DFT results

r2SCAN+rVV10 predicts that the reaction Ru(cymene)(chd) → C16H21Ru* + H* (by C-H scission; Ru(cymene)(chd) = (1,3-cyclohexadiene)(p-cymene)ruthenium) at a full inhibitor layer of aniline (bound by aniline → C6H6N* + ½ H2; 1.9 per nm²) on Ru (0001), bare (supercell area of 1.57 nm²) (remark: not checked against measurements) has a transition-state energy relative to the separated reactants of -0.22 eV, a transition-state energy relative to the adsorbed state of 0.98 eV, a ΔE‡ shift of the TS level by the inhibitor (inhibited − uninhibited, best site on each) of 2.15 eV and an adsorbed-product state energy with respect to the isolated reactants of -0.91 eV. r2SCAN+rVV10 predicts that the reaction O-H* + MoCl5 → O-MoCl4* + HCl at a full inhibitor layer of acetylacetone (enol) (bound by Hacac + OH* → C5H7O2* + H2O; 3.0 per nm²), less one molecule per cell, on hydroxylated m-ZrO₂(-111) with 4.5 × 10¹⁴ bridging OH/cm² (supercell area of 1.33 nm²) (remark: not checked against measurements; from a constrained structure, not a true saddle; the reference layer relaxed to a lower form; the top may be a constrained point on the way into the layer) has a transition-state energy relative to the separated reactants of -0.27 eV and a ΔE‡ shift of the TS level by the inhibitor (inhibited − uninhibited, best site on each) of 1.82 eV. ωB97M-V//r2SCAN+rVV10 gives the reaction O-H* + HfCl4 → O-HfCl3* + HCl at a full inhibitor layer of benzenethiol (bound by PhSH + OH* → C6H5S* + H2O; 4.2 per nm²) on OH-terminated amorphous HfO₂ (6.7 OH nm⁻²) (supercell area of 1.19 nm²) (remark: not checked against measurements; from a constrained structure, not a true saddle; one patch of a glass that a learned potential made; other bonds change too) a transition-state energy relative to the separated reactants of 1.18 eV, a transition-state energy relative to the adsorbed state of 2.00 eV and a ΔE‡ shift of the TS level by the inhibitor (inhibited − uninhibited, best site on each) of 2.78 eV. r2SCAN+rVV10 predicts that the reaction NH3(g) → NH2* + H* (dissociative adsorption) at two neighbouring top atoms (bare Si and bare Si) on 4H-SiC(0001) with all other sites capped by H (surface supercell of 0.98 nm²) (remark: this method missed its lab check on barriers; a spin crossing wasn't calculated; its electronic state is in doubt) has a transition-state energy relative to the separated reactants of -1.68 eV. r2SCAN+rVV10 gives the reaction Hf(OtBu)4 → Hf(OtBu)3* + OtBu* (Hf(OtBu)4 = tetrakis(tert-butoxo)hafnium) at a full inhibitor layer of pyridine (bound by pyridine → C5H4N* + ½ H2; 4.7 per nm²) on W (110), bare (supercell area of 1.48 nm²) (remark: not checked against measurements; a structure isn't fully relaxed; from a constrained structure, not a true saddle; the inhibitors move aside, over an unknown barrier) a transition-state energy relative to the separated reactants of 4.26 eV, a transition-state energy relative to the adsorbed state of 5.20 eV and a ΔE‡ shift of the TS level by the inhibitor (inhibited − uninhibited, best site on each) of 7.17 eV. r2SCAN on r2SCAN+rVV10 geometries gives the reaction Si-C + HF → Si-F + H-C of one molecule with one Si-C bond in amorphous Si₄₀O₄₀N₁₈C₁₀H₁₄ cell representing SiOCN with 11 at.% H (at one 1.98 Å bond picked for a low transition state, with the attacked Si bonded to 2 O, 1 N and 1 C, and the leaving C to 2 H and 2 Si at angles of 97°, 109° and 140° to the bond) (remark: barely checked against measurements; the glass is a bond-switching model; probably about 0.2 eV too low, to judge by coupled cluster on molecules) a transition state energy E_TS (referenced to the free gas and pristine glass) of 0.66 eV and a barrier height from the molecule's lowest-energy configuration adjacent to the bond of 1.12 eV. HSE06-D3(BJ)//r2SCAN+rVV10 predicts that the reaction O-H* + Ru(EtCp)(dmpd) → O-Ru(EtCp)* + Hdmpd (Ru(EtCp)(dmpd) = (2,4-dimethylpentadienyl)(ethylcyclopentadienyl)ruthenium) at a full inhibitor layer of (dimethylamino)trimethylsilane (bound by SiMe3(NMe2) + H* → SiC3H9* + C2H7N; 2.8 per nm²) on amorphous SiO2 with 4.1 OH per nm² (1.45 nm² cell) (remark: not checked against measurements; from a constrained structure, not a true saddle; one patch of a glass that a learned potential made; the slab has a lower form) has a transition-state energy relative to the separated reactants of 2.39 eV, a transition-state energy relative to the adsorbed state of 3.00 eV and a ΔE‡ shift of the TS level by the inhibitor (inhibited − uninhibited, best site on each) of 2.95 eV. rev-vdW-DF2 on r2SCAN+rVV10 geometries gives the reaction Si-F + HF → Si-F + HF of one molecule with one Si-F bond in F-doped silicon oxide (SiOF) with 7 at.% F (amorphous Si₃₆F₈O₆₈ model) (arithmetic mean across 3 typical bonds) (remark: barely checked against measurements; the glass is a bond-switching model; probably about 0.2 eV too low, to judge by coupled cluster on molecules) a transition state energy E_TS (referenced to the free gas and pristine glass) of 1.14 eV and a barrier height from the molecule's lowest-energy configuration adjacent to the bond of 1.50 eV.